{"compound": "Ba3O6V", "space_group": "Cmc21", "method": "r2SCAN+U", "remark": "the magnetic order is undecided", "largest site-resolved magnetic moment [Bohr magnetons]": 0.51, "net magnetization [T]": 0.06}
{"compound": "CeGaIr", "space_group": "Pnma", "method": "r²SCAN", "remark": "the magnetic order is undecided", "largest site-resolved magnetic moment [Bohr magnetons]": 0.23, "net magnetization [T]": 0.05, "magnitude of the spin polarisation P at the Fermi energy [%]": 52, "magnetic energy difference ΔE = E_other − E_FM (lowest-energy other order) [meV per magnetic atom]": 1}